{"compound": "stannite CZSiS", "method": "r2SCAN+rVV10", "equilibrium crystal shape (ECS) elongation": 1, "Wulff shape flatness": 1.23, "fractional area of the dominant set of symmetry-equivalent faces on the Wulff polyhedron [%]": 31.2, "average surface energy γ_avg of the Wulff particle [J/m2]": 0.80, "E_form (5 nm NP) [eV per atom]": -0.572, "sphericity of the Wulff shape": 0.96}
{"compound": "La3As2Se", "space_group": "Immm", "method": "r2SCAN", "equilibrium crystal shape (ECS) elongation": 1, "Wulff shape flatness": 1.007, "average surface energy γ_avg of the Wulff particle [J/m2]": 0.63, "E_form (5 nm NP) [eV per atom]": -1.861, "sphericity of the Wulff shape": 0.81}
{"compound": "Zr3Te", "space_group": "I-4, no. 82", "method": "r2SCAN", "equilibrium crystal shape (ECS) elongation": 1, "Wulff shape flatness": 1.13, "fractional area of the dominant set of symmetry-equivalent faces on the Wulff polyhedron [%]": 28, "average surface energy γ_avg of the Wulff particle [J/m2]": 1.348, "E_form (5 nm NP) [eV per atom]": -0.337, "sphericity of the Wulff shape": 0.97}
{"compound": "Sc7Sb2Te2", "space_group": "Imm2, no. 44", "method": "r2SCAN+rVV10", "equilibrium crystal shape (ECS) elongation": 1.05, "Wulff shape flatness": 1.08, "fractional area of the dominant set of symmetry-equivalent faces on the Wulff polyhedron [%]": 17, "average surface energy γ_avg of the Wulff particle [J/m2]": 1.014, "E_form (5 nm NP) [eV per atom]": -0.752, "sphericity of the Wulff shape": 0.96}
{"compound": "4H-strontium manganese trioxide", "space_group": "P6_3/mmc, no. 194", "method": "r2SCAN+U+rVV10", "equilibrium crystal shape (ECS) elongation": 1.24, "Wulff shape flatness": 1, "fractional area of the dominant set of symmetry-equivalent faces on the Wulff polyhedron [%]": 38, "average surface energy γ_avg of the Wulff particle [J/m2]": 1.42, "E_form (5 nm NP) [eV per atom]": -2.439, "sphericity of the Wulff shape": 0.94}
{"compound": "Co4Ga3Ge", "space_group": "R3, no. 146", "method": "r2SCAN", "equilibrium crystal shape (ECS) elongation": 1.069, "Wulff shape flatness": 1, "average surface energy γ_avg of the Wulff particle [J/m2]": 1.62, "E_form (5 nm NP) [eV per atom]": 0.037, "sphericity of the Wulff shape": 0.96}
{"compound": "V13Cr3", "space_group": "Amm2, no. 38", "method": "r2SCAN", "equilibrium crystal shape (ECS) elongation": 1.01, "Wulff shape flatness": 1.01, "average surface energy γ_avg of the Wulff particle [J/m2]": 2.861, "E_form (5 nm NP) [eV per atom]": 0.313, "sphericity of the Wulff shape": 0.96}
{"compound": "Ta2O5", "space_group": "Pmmn", "method": "r2SCAN", "equilibrium crystal shape (ECS) elongation": 1.32, "Wulff shape flatness": 1.15, "fractional area of the dominant set of symmetry-equivalent faces on the Wulff polyhedron [%]": 36, "average surface energy γ_avg of the Wulff particle [J/m2]": 0.902, "E_form (5 nm NP) [eV per atom]": -2.970, "sphericity of the Wulff shape": 0.88}
{"compound": "Zr4Ta2C5", "space_group": "C2/m, no. 12", "method": "r2SCAN", "equilibrium crystal shape (ECS) elongation": 1.04, "Wulff shape flatness": 1, "fractional area of the dominant set of symmetry-equivalent faces on the Wulff polyhedron [%]": 66, "average surface energy γ_avg of the Wulff particle [J/m2]": 1.96, "E_form (5 nm NP) [eV per atom]": -0.681, "sphericity of the Wulff shape": 0.82}
{"compound": "Hg2TeSe", "space_group": "R3m", "method": "r2SCAN+rVV10", "equilibrium crystal shape (ECS) elongation": 1.09, "Wulff shape flatness": 1, "fractional area of the dominant set of symmetry-equivalent faces on the Wulff polyhedron [%]": 51, "average surface energy γ_avg of the Wulff particle [J/m2]": 0.259, "E_form (5 nm NP) [eV per atom]": -0.112, "sphericity of the Wulff shape": 0.92}
{"compound": "GaSi64", "space_group": "P-43m, no. 215", "method": "r2SCAN", "remark": "with most of the surface rearranged", "equilibrium crystal shape (ECS) elongation": 1, "Wulff shape flatness": 1, "average surface energy γ_avg of the Wulff particle [J/m2]": 1.384, "E_form (5 nm NP) [eV per atom]": 0.263, "sphericity of the Wulff shape": 0.97}
{"compound": "SbSi4Te5", "space_group": "Immm, no. 71", "method": "r2SCAN+rVV10", "remark": "with most of the surface rearranged", "equilibrium crystal shape (ECS) elongation": 1.03, "Wulff shape flatness": 1.407, "fractional area of the dominant set of symmetry-equivalent faces on the Wulff polyhedron [%]": 38, "average surface energy γ_avg of the Wulff particle [J/m2]": 0.26, "E_form (5 nm NP) [eV per atom]": 0.290, "sphericity of the Wulff shape": 0.93}
{"compound": "Sc5Pd2Ga5", "space_group": "Immm", "method": "r2SCAN", "equilibrium crystal shape (ECS) elongation": 1.16, "Wulff shape flatness": 1.01, "fractional area of the dominant set of symmetry-equivalent faces on the Wulff polyhedron [%]": 20, "average surface energy γ_avg of the Wulff particle [J/m2]": 1.373, "E_form (5 nm NP) [eV per atom]": -0.552, "sphericity of the Wulff shape": 0.96}
{"compound": "Mg2Ge3O8", "space_group": "C2/m", "method": "r2SCAN", "equilibrium crystal shape (ECS) elongation": 1.1, "Wulff shape flatness": 1.231, "fractional area of the dominant set of symmetry-equivalent faces on the Wulff polyhedron [%]": 39, "average surface energy γ_avg of the Wulff particle [J/m2]": 1.06, "E_form (5 nm NP) [eV per atom]": -2.099, "sphericity of the Wulff shape": 0.90}
{"compound": "zavaritskite (BiOF)", "space_group": "P4/nmm", "method": "r2SCAN", "equilibrium crystal shape (ECS) elongation": 1, "Wulff shape flatness": 2.46, "fractional area of the dominant set of symmetry-equivalent faces on the Wulff polyhedron [%]": 54, "average surface energy γ_avg of the Wulff particle [J/m2]": 0.39, "E_form (5 nm NP) [eV per atom]": -1.891, "sphericity of the Wulff shape": 0.80}
{"compound": "Ge2As2Te5", "space_group": "P-3m1, no. 164", "method": "r2SCAN+rVV10", "equilibrium crystal shape (ECS) elongation": 1, "Wulff shape flatness": 1.87, "fractional area of the dominant set of symmetry-equivalent faces on the Wulff polyhedron [%]": 47, "average surface energy γ_avg of the Wulff particle [J/m2]": 0.27, "E_form (5 nm NP) [eV per atom]": 0.060, "sphericity of the Wulff shape": 0.85}
{"compound": "Hf3Zn3N", "space_group": "Fd-3m, no. 227", "method": "r2SCAN+rVV10", "equilibrium crystal shape (ECS) elongation": 1, "Wulff shape flatness": 1, "average surface energy γ_avg of the Wulff particle [J/m2]": 2.273, "E_form (5 nm NP) [eV per atom]": -0.566, "sphericity of the Wulff shape": 0.98}
{"compound": "C40 vanadium disilicide", "method": "r2SCAN", "equilibrium crystal shape (ECS) elongation": 1.065, "Wulff shape flatness": 1, "fractional area of the dominant set of symmetry-equivalent faces on the Wulff polyhedron [%]": 48, "average surface energy γ_avg of the Wulff particle [J/m2]": 2.11, "E_form (5 nm NP) [eV per atom]": -0.258, "sphericity of the Wulff shape": 0.96}
{"compound": "stannite CuZn2InS4", "method": "r2SCAN+rVV10", "equilibrium crystal shape (ECS) elongation": 1.06, "Wulff shape flatness": 1, "fractional area of the dominant set of symmetry-equivalent faces on the Wulff polyhedron [%]": 54, "average surface energy γ_avg of the Wulff particle [J/m2]": 0.71, "E_form (5 nm NP) [eV per atom]": -0.683, "sphericity of the Wulff shape": 0.926}
{"compound": "Hg2CdTe3", "space_group": "Cc, no. 9", "method": "r2SCAN+rVV10", "equilibrium crystal shape (ECS) elongation": 1, "Wulff shape flatness": 1.028, "fractional area of the dominant set of symmetry-equivalent faces on the Wulff polyhedron [%]": 33, "average surface energy γ_avg of the Wulff particle [J/m2]": 0.30, "E_form (5 nm NP) [eV per atom]": -0.191, "sphericity of the Wulff shape": 0.90}
{"compound": "pyroxene CaMnGe2O6", "method": "r2SCAN", "equilibrium crystal shape (ECS) elongation": 1.23, "Wulff shape flatness": 1.213, "fractional area of the dominant set of symmetry-equivalent faces on the Wulff polyhedron [%]": 55, "average surface energy γ_avg of the Wulff particle [J/m2]": 0.83, "E_form (5 nm NP) [eV per atom]": -2.138, "sphericity of the Wulff shape": 0.86}
{"compound": "Ti3NiZn2", "space_group": "P4mm, no. 99", "method": "r2SCAN+rVV10", "equilibrium crystal shape (ECS) elongation": 1, "Wulff shape flatness": 1.06, "fractional area of the dominant set of symmetry-equivalent faces on the Wulff polyhedron [%]": 26, "average surface energy γ_avg of the Wulff particle [J/m2]": 2.286, "E_form (5 nm NP) [eV per atom]": -0.006, "sphericity of the Wulff shape": 0.95}
{"compound": "URuSb2", "space_group": "P4/nmm, no. 129", "method": "r2SCAN+rVV10", "equilibrium crystal shape (ECS) elongation": 1, "Wulff shape flatness": 1.11, "fractional area of the dominant set of symmetry-equivalent faces on the Wulff polyhedron [%]": 30, "average surface energy γ_avg of the Wulff particle [J/m2]": 1.28, "E_form (5 nm NP) [eV per atom]": -0.279, "sphericity of the Wulff shape": 0.97}
{"compound": "CaIn2Sb2", "space_group": "P6_3/mmc, no. 194", "method": "r2SCAN+rVV10", "equilibrium crystal shape (ECS) elongation": 1.15, "Wulff shape flatness": 1, "fractional area of the dominant set of symmetry-equivalent faces on the Wulff polyhedron [%]": 37, "average surface energy γ_avg of the Wulff particle [J/m2]": 0.705, "E_form (5 nm NP) [eV per atom]": -0.396, "sphericity of the Wulff shape": 0.96}
{"compound": "HfTe", "space_group": "P4/nmm, no. 129", "method": "r2SCAN", "equilibrium crystal shape (ECS) elongation": 1, "Wulff shape flatness": 7.06, "fractional area of the dominant set of symmetry-equivalent faces on the Wulff polyhedron [%]": 78, "average surface energy γ_avg of the Wulff particle [J/m2]": 0.22, "E_form (5 nm NP) [eV per atom]": -0.702, "sphericity of the Wulff shape": 0.53}
{"compound": "Y2CoRu3", "space_group": "R-3m, no. 166", "method": "r2SCAN", "equilibrium crystal shape (ECS) elongation": 1, "Wulff shape flatness": 1.02, "fractional area of the dominant set of symmetry-equivalent faces on the Wulff polyhedron [%]": 22, "average surface energy γ_avg of the Wulff particle [J/m2]": 1.94, "E_form (5 nm NP) [eV per atom]": -0.007, "sphericity of the Wulff shape": 0.98}
{"compound": "LaMn2B6", "space_group": "Immm, no. 71", "method": "r2SCAN", "equilibrium crystal shape (ECS) elongation": 1.13, "Wulff shape flatness": 1.1, "average surface energy γ_avg of the Wulff particle [J/m2]": 2.085, "E_form (5 nm NP) [eV per atom]": -0.360}
{"compound": "Pr2BiTe", "space_group": "I4_1/amd, no. 141", "method": "r2SCAN+rVV10", "equilibrium crystal shape (ECS) elongation": 1, "Wulff shape flatness": 1.004, "average surface energy γ_avg of the Wulff particle [J/m2]": 0.60, "E_form (5 nm NP) [eV per atom]": -1.301, "sphericity of the Wulff shape": 0.81}
{"compound": "Sc3SbSe2", "space_group": "C2/c, no. 15", "method": "r2SCAN+rVV10", "equilibrium crystal shape (ECS) elongation": 1, "Wulff shape flatness": 1, "average surface energy γ_avg of the Wulff particle [J/m2]": 0.631, "E_form (5 nm NP) [eV per atom]": -1.462, "sphericity of the Wulff shape": 0.81}
{"compound": "Ba4LaS5", "space_group": "I4/m, no. 87", "method": "r2SCAN+rVV10", "equilibrium crystal shape (ECS) elongation": 1, "Wulff shape flatness": 1.067, "fractional area of the dominant set of symmetry-equivalent faces on the Wulff polyhedron [%]": 62, "average surface energy γ_avg of the Wulff particle [J/m2]": 0.53, "E_form (5 nm NP) [eV per atom]": -2.271, "sphericity of the Wulff shape": 0.81}
{"compound": "scandium digermanide", "space_group": "Cmcm, no. 63", "method": "r2SCAN+rVV10", "remark": "with most of the surface rearranged", "equilibrium crystal shape (ECS) elongation": 1.09, "Wulff shape flatness": 1.006, "fractional area of the dominant set of symmetry-equivalent faces on the Wulff polyhedron [%]": 43, "average surface energy γ_avg of the Wulff particle [J/m2]": 1.26, "E_form (5 nm NP) [eV per atom]": -0.430, "sphericity of the Wulff shape": 0.95}
{"compound": "Hf2ZrGaN", "space_group": "Cmcm", "method": "r2SCAN+rVV10", "equilibrium crystal shape (ECS) elongation": 1.04, "Wulff shape flatness": 1.02, "fractional area of the dominant set of symmetry-equivalent faces on the Wulff polyhedron [%]": 35, "average surface energy γ_avg of the Wulff particle [J/m2]": 2.315, "E_form (5 nm NP) [eV per atom]": -0.884, "sphericity of the Wulff shape": 0.94}